First-principles data

When La2TeI2 (R-3m) is calculated with r2SCAN+rVV10, the volumetric mass density is 5.65 g/cc, the E_hull (compound itself excluded from the hull) is -4 meV atom⁻¹, the E_coh is 4.48 eV per atom and the N(EF) is 0.50 per eV per atom. When Os4B5 (P6_3/mmc) is calculated with r2SCAN meta-GGA, the volumetric mass density is 15.21 g/cc, the E_hull (compound itself excluded from the hull) is 10 meV atom⁻¹, the E_coh is 7.31 eV per atom and the N(EF) is 0.18 per eV per atom. We ran r2SCAN+D4 on ZrTe2 (P6_3mc) and found that its volumetric mass density is 5.96 g/cc, its E_hull (compound itself excluded from the hull) is 7 meV atom⁻¹ and its N(EF) is 0.19 per eV per atom. In the lab, ZrTe2 (P-3m1) shows a density of 6.38 g/cm³. We ran r2SCAN meta-GGA on NiRhBi6 (C2/m) and found that its volumetric mass density is 10.47 g/cc, its E_hull (compound itself excluded from the hull) is 21 meV atom⁻¹, its E_coh is 3.04 eV per atom and its N(EF) is 0.41 per eV per atom. When ThCuPO (P4/nmm) is calculated with r2SCAN+rVV10, the volumetric mass density is 9.13 g/cc, the E_hull (compound itself excluded from the hull) is -54 meV atom⁻¹, the E_coh is 6.43 eV per atom and the N(EF) is 0.04 per eV per atom. We ran r2SCAN meta-GGA on Rb2AlBO4 (F-43m) and found that its volumetric mass density is 4.35 g/cc and its E_coh is 5.35 eV per atom. We ran DFT (PBE) on CsCu2S2 (I4/mmm) and found that its volumetric mass density is 4.86 g/cc, its E_coh is 3.34 eV per atom and its N(EF) is 0.66 per eV per atom. When BaAcAl4 (P6/mmm) is calculated with r2SCAN meta-GGA, the volumetric mass density is 4.37 g/cc, the E_hull (compound itself excluded from the hull) is 13 meV atom⁻¹, the E_coh is 3.69 eV per atom and the N(EF) is 0.40 per eV per atom. When ThNiBeC (P4/nmm) is calculated with r2SCAN meta-GGA, the volumetric mass density is 9.11 g/cc, the E_coh is 5.88 eV per atom and the N(EF) is 0.237 per eV per atom. When SiO2 zeolite TON with 12 bridging CH2 groups is calculated with r2SCAN-D4, the density (calc.) is 1.72 g/cc. When AlB2-type NbB2 (P6/mmm) is calculated with r2SCAN meta-GGA, the volumetric mass density is 6.87 g/cc, the E_coh is 7.03 eV per atom and the N(EF) is 0.33 per eV per atom. When NbB2 (P6/mmm) is measured, the density is 6.97 g/cm³ (hexagonal) and the cohesive energy is 7.05 eV per atom (hexagonal, atomization energy from thermochemical data at 298 K). We ran r2SCAN+rVV10 on RbSnCl3 (R3c) and found that its volumetric mass density is 3.25 g/cc, its E_hull (compound itself excluded from the hull) is 24 meV atom⁻¹ and its E_coh is 3.31 eV per atom. When RaWOS3 (P1) is calculated with r2SCAN+rVV10, the volumetric mass density is 5.47 g/cc, the E_hull (compound itself excluded from the hull) is 66 meV atom⁻¹ and the E_coh is 5.28 eV per atom. We ran r2SCAN meta-GGA on NaInO2 (R-3m) and found that its volumetric mass density is 5.72 g/cc, its E_hull (compound itself excluded from the hull) is -173 meV atom⁻¹ and its E_coh is 4.16 eV per atom. We ran r2SCAN meta-GGA on Ba2PdTl (Fm-3m) and found that its volumetric mass density is 7.18 g/cc, its E_hull (compound itself excluded from the hull) is 188 meV atom⁻¹, its E_coh is 2.94 eV per atom and its N(EF) is 1.01 per eV per atom. We ran rev-vdW-DF2 on ErSeI (Pmmn) and found that its volumetric mass density is 6.07 g/cc and its E_hull (compound itself excluded from the hull) is -6 meV atom⁻¹. We ran r2SCAN meta-GGA on La2Al3Ge4 (Cmce) and found that its volumetric mass density is 5.75 g/cc, its E_hull (compound itself excluded from the hull) is 41 meV atom⁻¹, its E_coh is 4.34 eV per atom and its N(EF) is 0.31 per eV per atom. We ran r2SCAN+rVV10 on BaThBi4 (Cmcm) and found that its volumetric mass density is 9.75 g/cc, its E_hull (compound itself excluded from the hull) is 37 meV atom⁻¹, its E_coh is 3.84 eV per atom and its N(EF) is 0.47 per eV per atom. When CrTi6S8 (Pm) is calculated with r2SCAN meta-GGA, the volumetric mass density is 4.08 g/cc, the E_hull (compound itself excluded from the hull) is 53 meV atom⁻¹, the E_coh is 5.17 eV per atom and the N(EF) is 0.39 per eV per atom. When LiGaSnS4 (I-4) is calculated with r2SCAN+rVV10, the volumetric mass density is 3.36 g/cc, the E_hull (compound itself excluded from the hull) is 45 meV atom⁻¹ and the E_coh is 3.78 eV per atom. We ran r2SCAN meta-GGA on CsCl-type IrGa and found that its volumetric mass density is 15.69 g/cc, its E_hull (compound itself excluded from the hull) is 11 meV atom⁻¹, its E_coh is 5.41 eV per atom and its N(EF) is 0.26 per eV per atom. We ran r2SCAN+rVV10 on Zr12P13Se11 (Pmm2) (without spin polarization) and found that its volumetric mass density is 5.68 g/cc, its E_coh is 5.40 eV per atom and its N(EF) is 0.231 per eV per atom. When ReO2I2 (I4/mmm) is calculated with vdW-DF-cx, the volumetric mass density is 6.74 g/cc and the N(EF) is 0.804 per eV per atom. When CaMgGa2C6 (P6mm) is calculated with r2SCAN meta-GGA, the volumetric mass density is 3.52 g/cc, the E_hull (compound itself excluded from the hull) is 63 meV atom⁻¹, the E_coh is 5.63 eV per atom and the N(EF) is 0.20 per eV per atom.